DFT results

Q: What does DFT-PBEsol give for a random distribution of W on the Al sublattice of NiAl (space group Pm-3m) (c = 6.1/100 per lattice site, or 12% relative to Al sites only)?
A: The typical W–W nearest-neighbor distance is 3.56 angstrom, the typical distance d(W–Al) to the closest Al atom is 2.85 angstrom, the typical distance d(W–Ni) to the closest Ni atom is 2.48 angstrom, the typical Al–Al nearest-neighbor distance is 2.83 angstrom, the typical distance d(Al–Ni) to the closest Ni atom is 2.47 angstrom and the typical Ni–Ni nearest-neighbor distance is 2.81 angstrom.